Calculated properties

crystal; system; method; remark; enthalpy at 298 K relative to the separated reactants [kJ/mol]
the reactant complex of the gas-phase ligand exchange Hf(CH3O)2(CH3)2 + Al(CH3)3 → Hf(CH3O)(CH3)3 + Al(CH3O)(CH3)2; singlet; ωB97M-V//ωB97X-D3(BJ); not checked against measurements; -76.8
the product complex of the gas-phase protolysis Cu(P(CH3)3)(acac) + HI → Cu(P(CH3)3)I + Hacac; "singlet; Hacac: acetylacetone (enol), acac: acetylacetonate"; PW6B95-D3(BJ)//ωB97X-D3(BJ); not checked against measurements; -118.2
exit-channel complex of the gas-phase MoOCl3 + SiCl3 → MoOCl2 + SiCl4 abstraction; S = 1; ωB97M-V//ωB97X-D3(BJ); not checked against measurements; -167.2
reactant adduct of the vapor-phase abstraction step RuCl2(CO)3 + CH3 → RuCl(CO)3 + CH3Cl; spin-1/2 state; r2SCAN-D4//ωB97X-D3(BJ); not checked against measurements; -50.2
pre-reactive complex for the oxidative addition reaction PtCl2(CO)2 + HF → PtHCl2F(CO)2 in the gas phase; multiplicity: singlet; ωB97M-V//ωB97X-D3(BJ); not checked against measurements; -26.9
post-reaction adduct of the vapor-phase protonolysis Ti(CH3CH(CH3)O)4 + CH3OH → Ti(CH3CH(CH3)O)3(CH3O) + CH3CH(CH3)OH; multiplicity: singlet; PBE0-D3(BJ)//ωB97X-D3(BJ); not checked against measurements; -34.0
the reactant complex of the gas-phase reaction Mo(MeCp)(CO)(NO) + Si(CH3)(OSiH3)3 → Mo(Si(OSiH3)3)(MeCp)(CH3)(CO)(NO); "singlet; second reactant: a molecular model of a methyl; surface modeled: a low-k organosilicate"; PBE0-D3(BJ)//ωB97X-D3(BJ); not checked against measurements; -178.8
entrance complex for the Ga(CH2)(CH3)2 + OH abstraction channel of the gas-phase O + Ga(CH3)3 reaction; S = 1; PW6B95-D3(BJ)//ωB97X-D3(BJ); not checked against measurements; -116.5
the reactant complex of the gas-phase protolysis PtF6 + CH3C(O)OH → Pt(CH3C(O)O)F5 + HF; triplet; PBE0-D3(BJ)//ωB97X-D3(BJ); "not checked against measurements; strong spin-orbit coupling is left out"; -111.7
product adduct in the gas-phase ligand-exchange reaction of HfCl4 with GeH4 to give HfHCl3 and GeH3Cl; multiplicity: singlet; PW6B95-D3(BJ)//ωB97X-D3(BJ); not checked against measurements; 100.9
pre-reaction complex of the gas-phase protolysis Mo(OH)2Cl2 + H2O → Mo(OH)3Cl + HCl; S = 1; PW6B95-D3(BJ)//ωB97X-D3(BJ); not checked against measurements; -84.8
the reactant complex of the gas-phase abstraction RhH(PF3)4 + CH3 → Rh(PF3)4 + CH4; doublet; r2SCAN-D4//ωB97X-D3(BJ); not checked against measurements; -8.1
intermediate of the gas-phase ligand exchange Pt(acac)2 + BCl3 → Pt(acac)Cl + BCl2OC(CH3)(CHC(CH3)(O)); "singlet, with both the old and the new bonds; acac: acetylacetonate"; PW6B95-D3(BJ)//ωB97X-D3(BJ); not checked against measurements; -27.7
reactant complex of the gas-phase insertion WH2Cp2 + GeH2 → WH(GeH3)Cp2; multiplicity: singlet; PBE0-D3(BJ)//ωB97X-D3(BJ); not checked against measurements; -103.6
initial complex formed between IrCl(CO)3 and SiF2 in the gas phase en route to the insertion product Ir(SiClF2)(CO)3; multiplicity: singlet; PBE0-D3(BJ)//ωB97X-D3(BJ); not checked against measurements; -91.6
an intermediate of the gas-phase ligand exchange Mo(CH3)3F3 + Al(CH3)3 → Mo(CH3)4F2 + Al(CH3)2F; singlet, with both the old and the new bonds; PW6B95-D3(BJ)//ωB97X-D3(BJ); not checked against measurements; -87.2